First-principles data

Q: What does PBE+D3(BJ) give for BaO10 (space group P4/mcc, no. 124)?
A: The unit-cell parameter a is 5.805 angstrom, the lattice parameter c is 9.320 angstrom, the ρ is 3.144 g/cm3, the ⟨d_NN⟩ is 1.409 angstrom and the mean nearest-neighbour (NN) distance of barium for a coordination number of 8 is 2.788 angstrom.

Task: estimate the PBEsol result for La2ScAlO6 (space group R-3).
Answer: unit-cell parameter a 5.556 angstrom, lattice parameter c 13.36 angstrom, ρ 6.215 g/cm3, ⟨d_NN⟩ 2.026 angstrom and shortest interatomic distance 1.913 angstrom

Task: estimate the PBEsol result for In4GaP4As (space group Cm).
Answer: unit-cell parameter a 21.43 angstrom, cell length b 4.116 angstrom, lattice parameter c 5.821 angstrom, ρ 4.890 g/cm3, ⟨d_NN⟩ 2.480 angstrom and conventional unit cell angle β 105.7 degrees

Q: What does LDA give for N substituting for C in HfTaC2 (space group R-3m) (7.14% N)?
A: The unit-cell parameter a is 3.170 angstrom, the lattice parameter c is 15.59 angstrom, the doped-site bond distance d_avg, averaged over the 6 nearest neighbours is 2.260 angstrom and the relative change in volume per atom is -0.383 %.

Task: estimate the PBE result for a S_Br center in ordered InBr0.5I0.5 (space group Amm2, no. 38) (1 in 6).
Answer: unit-cell parameter a 4.647 angstrom, cell length b 4.825 angstrom, lattice parameter c 12.77 angstrom, average distance from the impurity site to its closest neighbour 2.628 angstrom and relative change in volume per atom -3.124 %

Q: What does r²SCAN give for S substituting for N (site 4 of 4) in YSc6N7 (space group C2/m) (14.3% S)?
A: The unit-cell parameter a is 14.49 angstrom, the cell length b is 3.287 angstrom, the lattice parameter c is 8.085 angstrom, the doped-site bond distance d_avg, averaged over the 6 nearest neighbours is 2.508 angstrom and the relative change in volume per atom is 6.981 %.

Task: estimate the PBEsol result for Al3Cu (space group P4/mmm, no. 123).
Answer: unit-cell parameter a 2.773 angstrom, lattice parameter c 7.607 angstrom, ρ 4.101 g/cm3, ⟨d_NN⟩ 2.636 angstrom and shortest interatomic distance 2.590 angstrom

Task: estimate the PBEsol result for a F_O center in rutile-type O2Si (1 in 16).
Answer: unit-cell parameter a 4.258 angstrom, lattice parameter c 2.722 angstrom, doped-site bond distance d_avg, averaged over the 3 nearest neighbours 1.969 angstrom and relative change in volume per atom 4.522 %

Q: What does r²SCAN give for a N_O center in MgMn2O4 (space group I41/a, no. 88) (12.5% N) (remark: not the ground state; doubtful: the cell's symmetry or starting geometry may have kept it from a lower structure)?
A: The unit-cell parameter a is 5.961 angstrom, the lattice parameter c is 8.359 angstrom, the doped-site bond distance d_avg, averaged over the 3 nearest neighbours is 1.924 angstrom and the relative change in volume per atom is -1.619 %.

Task: estimate the PBEsol result for B2 ClCs.
Answer: unit-cell parameter a 4.071 angstrom, ρ 4.143 g/cm3, ⟨d_NN⟩ 3.526 angstrom and shortest interatomic distance 3.526 angstrom
Measurements on ClCs (Pm-3m) find a = 4.12 Å (ClCs structure, 293 K) and a density of 3.988 g/cm³ (ClCs type).

Q: What does PBE give for GeCSi6 (space group Cm)?
A: The unit-cell parameter a is 12.29 angstrom, the cell length b is 3.722 angstrom, the lattice parameter c is 6.449 angstrom, the ρ is 2.895 g/cm3, the ⟨d_NN⟩ is 2.155 angstrom and the conventional unit cell angle β is 100.0 degrees.

Task: estimate the PBEsol result for ordered MnP0.5As0.5 (space group Pmc21, no. 26).
Answer: unit-cell parameter a 3.244 angstrom, cell length b 5.901 angstrom, lattice parameter c 5.272 angstrom, ρ 7.100 g/cm3, ⟨d_NN⟩ 2.280 angstrom and shortest interatomic distance 2.236 angstrom